Computed values

Sr4SiAs4 in P-43n by r²SCAN+rVV10 → volume 28.5 Å³ per atom
scandium hafnium germanide Sc2Hf3Ge4 in Pnma by DFT (r2SCAN) → volume 19.2 Å³ per atom